Within revTPSS, GaInNAs (P3m1) is found to have a N(E_F) of 0.332 states/eV per atom and a ⟨v_F⟩ of 4.595 10⁵ m/s.
gray tin (Sn) (external pressure of 6 GPa) was studied in DFT (PBEsol), where its N(E_F) equals 0.016 states/eV per atom.
Within LDA (VWN), InS (P6₃/mmc) (NiAs-type input structure) is found to have a N(E_F) of 0.315 states/eV per atom and a ⟨v_F⟩ of 7.401 10⁵ m/s.
Within r2SCAN+SOC, Sn2Ga2Te5 (P-3m1) (on the lattice of Ge2Ga2Te5) (remark: doubtful) is found to have a N(E_F) of 0.445 states/eV per atom.
Within LDA (VWN), MoTaCN (P3m1) is found to have a N(E_F) of 0.253 states/eV per atom and a ⟨v_F⟩ of 3.490 10⁵ m/s.
SnPb₂Hg (Cm) was studied in DFT (r2SCAN), where its N(E_F) equals 0.498 states/eV per atom and its ⟨v_F⟩ equals 10.32 10⁵ m/s.
A sheet of WMoTe4 (-2% uniaxial strain along a shortest lattice vector) was studied in DFT (PBE), where its N(E_F) equals 0.246 states/eV per atom.
cubic Laves phase Zn₂Hf was studied in DFT (PBEsol), where its N(E_F) equals 1.424 states/eV per atom, its G_VRH equals 72.27 GPa, its aggregate Young's modulus Y (VRH) equals 183.0 GPa, its elastic modulus C11 equals 223.2 GPa, its elastic modulus C12 equals 83.76 GPa and its elastic modulus C44 equals 74.00 GPa.
CoSb₆Te₂ (P6̄2m) (external pressure of 4 GPa) was studied in rVV10 (remark: doubtful), where its N(E_F) equals 0.650 states/eV per atom.
Al₂PSb (R3̄m) was studied in SCAN, where its N(E_F) equals 0.328 states/eV per atom.
Within optB88-vdW, MoTiTe₄ (P6̄m2) (external pressure of 6 GPa) is found to have a N(E_F) of 0.297 states/eV per atom.
NiIrSr₂O₆ (I4/m) was studied in optB88-vdW, where its N(E_F) equals 0.235 states/eV per atom, its spin polarization near the Fermi level equals 33.55 % and its largest local spin magnetic moment μ_spin equals 1.639 μ_B.
Al₄Ni₃Co (R3) was studied in DFT (PBEsol), where its N(E_F) equals 0.686 states/eV per atom.
Within PBE+D3, InBP₂ (R3m) is found to have a N(E_F) of 0.046 states/eV per atom.
GaTiLa₂O₆ (P4/mmm) (external pressure of 5 GPa) was studied in DFT (PBEsol) (remark: doubtful), where its N(E_F) equals 0.350 states/eV per atom and its spin polarization near the Fermi level equals 52.43 %.
Ni₆BSn₂ (P6̄2m) was studied in DFT (PBE), where its N(E_F) equals 0.512 states/eV per atom.
Sr2NbZrO6 (P4/mmm) (at 12 GPa) was studied in DFT (PBE), where its N(E_F) equals 0.228 states/eV per atom.
Within DFT (LDA), MoReTe4 (P-6m2) is found to have a N(E_F) of 0.700 states/eV per atom and a largest local spin magnetic moment μ_spin of 0.000 μ_B.
Within DFT (PBE), Al₂IrTa (I4̄m2) (+2.4% axial strain in the [110] direction) is found to have a N(E_F) of 0.566 states/eV per atom and a ⟨v_F⟩ of 3.409 10⁵ m/s.
Zr2AlN (P63/mmc) was studied in DFT (r2SCAN), where its N(E_F) equals 0.358 states/eV per atom.
Within TPSS, GaAlNP (Pmm2) is found to have a N(E_F) of 0.030 states/eV per atom.
SnFe₄Ti₂C (P4/mmm) (external pressure of 2.5 GPa) was studied in DFT (r2SCAN), where its N(E_F) equals 0.098 states/eV per atom.
Within PBE+D3(BJ), WSnS₂Se₂ (P6̄m2) is found to have a N(E_F) of 0.286 states/eV per atom.
4H-Cu (P6₃/mmc) (+0.5% axial strain in the [112̄0] direction) was studied in DFT (PBEsol), where its N(E_F) equals 0.296 states/eV per atom, its ⟨v_F⟩ equals 10.04 10⁵ m/s, its strain energy per atom equals 0.096 meV atom⁻¹ and its uniaxial stress (tension positive) equals 0.593 GPa.